DFT results

crystal & space group & system & theory & net spin moment of the cell [μB] & largest spin moment on one atom [μB] \\
\hline
MgZn7O8 & Cm & neutral Zn vacancy (site 1 of 5), 32-atom cell & r2SCAN meta-GGA & 1.981 & 0.369 \\
Sr$_3$TiO$_5$ & I4/mcm, #140 & $\mathrm{Rb_{Sr}}$ (10-fold site), 1 of 12 replaced & BEEF-vdW & 1.002 & 0.225 \\